Calculated properties

We ran PBEsol on orthorhombic Pd₄AgAu₃Zn₂ (Amm2, No. 38) and found that its volume is 15.1 Å³ per atom. When Sb substituting for Se in a sheet of Nb2WS4Se2 (1 in 8) is calculated with HSE06, the density of states within about 0.4 eV of the Fermi level is 0.324 states/eV per atom. When CaAuAs (P63mc) is calculated with PET-OMAD-S (machine-learned potential), the bulk modulus is 63 GPa. We ran WC on a (100) slab of tetragonal CaRhGeSi₂ (I4mm, No. 107) (film thickness 8.3 Å) (remark: doubtful) and found that its density of states within about 0.2 eV of the Fermi level is 0.515 states/eV per atom. When a (100) slab of tetragonal VGa₃ (I4/mmm, No. 139) (film thickness 3.7 Å) is calculated with LDA, the work function is 4.51 eV. When CsTlK2S2 (Pmn21) is calculated with HSE06, the mean electron mass is 0.68 electron masses. When orthorhombic Co₃NiCu₃ (Fmm2, No. 42) is calculated with PBEsol+DMFT, the largest lasting moment of a d shell in the paramagnet is 1.093 μB, the largest instantaneous moment of a d shell is 1.665 μB and the mass enhancement of the quasiparticles is 2.561. When the (010) surface of SrFe2ZrO6 (Pmn21) (11.0 Å film) is calculated with HSE06 (remark: not the ground state), the largest spin moment on one atom is 3.984 μB. We ran WC on a (001) slab of orthorhombic Au₂Cu (Pnma, No. 62) (film thickness 8.3 Å) (remark: doubtful) and found that its work function is 4.63 eV. We ran r2SCAN on the (100) surface of RbIn4I5 (I4/m) (10.9 Å film) and found that its ionization potential is 4.97 eV. When Cr2Ir3Rh9Pd2 (Fmm2) is calculated with PBEsol (remark: doubtful), the net moment is 0.05 μB per atom. When the (010) surface of CoPt3Ni3 (Imm2) (5.4 Å film) is calculated with r2SCAN, the net moment is 0.84 μB per atom. When Pd at the vanadium position (site 2 of 4) in triclinic SrV₄O₁₀ (P1̄, No. 2) (1 out of 8) is calculated with B3PW91, the calculated gap between filled and empty levels is 1.525 eV, the net spin moment of the cell is 2.999 μB and the largest spin moment on one atom is 0.936 μB. Experimentally, ZrO2 (amorphous) has a mean surface energy of 0.5 J/m² (surface in air, drop solution calorimetry). When a (010) slab of monoclinic zirconium dioxide (ZrO₂) (C2/m, No. 12) (film thickness 7.4 Å) is calculated with LDA (remark: doubtful: it includes the strain energy of another functional's geometry), the surface energy is 1.60 J/m². When a (001) slab of cubic CaAlF₆ (Fm3̄m, No. 225) (film thickness 8.1 Å) is calculated with WC (remark: doubtful: it includes the strain energy of another functional's geometry), the surface energy is 0.27 J/m². We ran r2SCAN on monoclinic Pb₄ZnSn₃Se₄Te₄ (C2/m, No. 12) and found that its energy of formation is -0.40 eV per atom.